DFT results

With HSE06, we obtain for Sc2InSe4 (No. 12) a calculated energy gap of 2.00 eV.